Calculations on Ti₃Pt₃Ge₂Si in Imm2 with PBEsol+DMFT yield a largest lasting moment of a d shell in the paramagnet of 0.042 μB and a largest instantaneous moment of a d shell of 1.574 μB. With PBEsol+DMFT, we obtain for Y₃MnFeSb₃O₁₄ in R3̄m a largest lasting moment of a d shell in the paramagnet of 4.829 μB and a largest instantaneous moment of a d shell of 4.846 μB. With PBEsol+DMFT, we obtain for Mn₅Sn₆ in Immm (remark: not the ground state) a largest lasting moment of a d shell in the paramagnet of 3.144 μB and a largest instantaneous moment of a d shell of 3.361 μB. Calculations on Mn₂InGa in P4/mmm with PBEsol+DMFT yield a largest lasting moment of a d shell in the paramagnet of 2.921 μB and a largest instantaneous moment of a d shell of 3.217 μB. With PBEsol+DMFT, we obtain for Hf6VSb2 in P-62m (at 3 GPa) a largest lasting moment of a d shell in the paramagnet of 0.263 μB, a largest instantaneous moment of a d shell of 1.879 μB and a mass enhancement of the quasiparticles of 1.068. With PBEsol+DMFT, we obtain for FeIr₃ in Pm3̄m (+0.75% biaxial strain parallel to (111)) a largest lasting moment of a d shell in the paramagnet of 0.899 μB, a largest instantaneous moment of a d shell of 2.078 μB and a mass enhancement of the quasiparticles of 1.452. Calculations on Fe5Pt3 in I-4m2 (at 6 GPa) with PBEsol+DMFT yield a largest lasting moment of a d shell in the paramagnet of 2.297 μB and a largest instantaneous moment of a d shell of 2.636 μB. With PBEsol+DMFT, we obtain for MgZnPbCrO₆ in R3 a largest lasting moment of a d shell in the paramagnet of 0.121 μB and a largest instantaneous moment of a d shell of 1.765 μB. With PBEsol+DMFT, we obtain for Co₂Ag₂Ir₃ in Cm (+1.6% biaxial strain parallel to (001)) a largest lasting moment of a d shell in the paramagnet of 1.043 μB, a largest instantaneous moment of a d shell of 1.697 μB and a mass enhancement of the quasiparticles of 1.913. With PBEsol+DMFT, we obtain for MgMn₂Hg₂Te₅ in Cm (with the lattice vectors of MgCd₂Hg₂Te₅) a largest lasting moment of a d shell in the paramagnet of 4.832 μB and a largest instantaneous moment of a d shell of 4.849 μB. With PBEsol+DMFT, we obtain for Zr₂TiCN₂ in P3m1 a largest lasting moment of a d shell in the paramagnet of 0.071 μB, a largest instantaneous moment of a d shell of 1.442 μB and a mass enhancement of the quasiparticles of 1.049. Calculations on CrFe2Ru in P4mm with PBEsol+DMFT (remark: not the ground state) yield a largest lasting moment of a d shell in the paramagnet of 2.019 μB and a largest instantaneous moment of a d shell of 2.479 μB. Calculations on Co₃Si in P6₃/mmc with PBEsol+DMFT yield a largest lasting moment of a d shell in the paramagnet of 0.351 μB, a largest instantaneous moment of a d shell of 1.461 μB and a mass enhancement of the quasiparticles of 1.646. Calculations on TiMoCo₃Pt₃ in P4̄m2 (-2.25% biaxial strain parallel to (001)) with PBEsol+DMFT yield a largest lasting moment of a d shell in the paramagnet of 0.826 μB, a largest instantaneous moment of a d shell of 1.778 μB and a mass enhancement of the quasiparticles of 1.795. Calculations on V₂Sn in I4/mmm (+1.5% biaxial strain parallel to (001)) with PBEsol+DMFT yield a largest lasting moment of a d shell in the paramagnet of 0.246 μB, a largest instantaneous moment of a d shell of 1.945 μB and a mass enhancement of the quasiparticles of 1.369. With PBEsol+DMFT, we obtain for CuZrF₆ in P3̄ a largest lasting moment of a d shell in the paramagnet of 0.961 μB and a largest instantaneous moment of a d shell of 0.981 μB. Calculations on VRuCoPt in Pmmm with PBEsol+DMFT yield a largest lasting moment of a d shell in the paramagnet of 0.270 μB, a largest instantaneous moment of a d shell of 1.846 μB and a mass enhancement of the quasiparticles of 1.362. With PBEsol+DMFT, we obtain for Rb₂CuCrI₆ in P3̄m1 a largest lasting moment of a d shell in the paramagnet of 3.371 μB and a largest instantaneous moment of a d shell of 3.546 μB. Calculations on NbW2Ge2Si4 in Fmm2 with PBEsol+DMFT yield a largest lasting moment of a d shell in the paramagnet of 0.061 μB, a largest instantaneous moment of a d shell of 1.700 μB and a mass enhancement of the quasiparticles of 1.030. Calculations on Mn₃Ge in P6₃/mmc ([11̄00] axis strained uniaxially by +1.6%) with PBEsol+DMFT yield a largest lasting moment of a d shell in the paramagnet of 1.615 μB and a largest instantaneous moment of a d shell of 2.463 μB. Calculations on Ag₂Cu₂CrTe₄ in C2/m with PBEsol+DMFT yield a largest lasting moment of a d shell in the paramagnet of 3.703 μB and a largest instantaneous moment of a d shell of 3.877 μB. With PBEsol+DMFT, we obtain for ScNbMnFe in P4̄3m a largest lasting moment of a d shell in the paramagnet of 0.496 μB, a largest instantaneous moment of a d shell of 1.932 μB and a mass enhancement of the quasiparticles of 1.420. Calculations on TaPd₇ in Fm3̄m with PBEsol+DMFT yield a largest lasting moment of a d shell in the paramagnet of 0.051 μB, a largest instantaneous moment of a d shell of 0.719 μB and a mass enhancement of the quasiparticles of 1.063. Calculations on Co₄Cu₅Ni in P2/m with PBEsol+DMFT yield a largest lasting moment of a d shell in the paramagnet of 1.192 μB, a largest instantaneous moment of a d shell of 1.685 μB and a mass enhancement of the quasiparticles of 3.285. Calculations on FeNi2S4 in C2/m (on the lattice of FeV2S4) with PBEsol+DMFT yield a largest lasting moment of a d shell in the paramagnet of 0.670 μB, a largest instantaneous moment of a d shell of 1.770 μB and a mass enhancement of the quasiparticles of 1.552. Calculations on RuCo5 in Cmmm with PBEsol+DMFT yield a largest lasting moment of a d shell in the paramagnet of 0.538 μB, a largest instantaneous moment of a d shell of 1.564 μB and a mass enhancement of the quasiparticles of 1.798. With PBEsol+DMFT, we obtain for BaLaFeTaO₆ in I4̄ a largest lasting moment of a d shell in the paramagnet of 3.811 μB and a largest instantaneous moment of a d shell of 3.841 μB. Calculations on WCrNi₆ in Pmm2 ([010] axis strained uniaxially by -2%) with PBEsol+DMFT yield a largest lasting moment of a d shell in the paramagnet of 1.571 μB, a largest instantaneous moment of a d shell of 2.579 μB and a mass enhancement of the quasiparticles of 1.954. Calculations on MnPt₂Co₃ in C2/m with PBEsol+DMFT yield a largest lasting moment of a d shell in the paramagnet of 3.690 μB and a largest instantaneous moment of a d shell of 3.831 μB. With PBEsol+DMFT, we obtain for Sc₂Ti₂BiSb in I4mm a largest lasting moment of a d shell in the paramagnet of 0.491 μB, a largest instantaneous moment of a d shell of 1.730 μB and a mass enhancement of the quasiparticles of 1.336. Calculations on SiPd₂ in I4/mmm with PBEsol+DMFT yield a largest lasting moment of a d shell in the paramagnet of 0.018 μB, a largest instantaneous moment of a d shell of 0.717 μB and a mass enhancement of the quasiparticles of 1.020. With PBEsol+DMFT, we obtain for Zr₄Fe₇Ge₆ in Im3̄m (+4.5% biaxial strain parallel to (001)) a largest lasting moment of a d shell in the paramagnet of 1.388 μB, a largest instantaneous moment of a d shell of 2.150 μB and a mass enhancement of the quasiparticles of 2.915.